First-principles data

Crystal; System; Functional; ΔrH(298 K) [eV]
reaction Ru(acac)2(CO)2(g) + 25 O3(g) → Ru(s) + 12 CO2(g) + 25 O2(g) + 7 H2O(g); acac: acetylacetonate; CCSD(T) with measured sublimation enthalpies; -92.56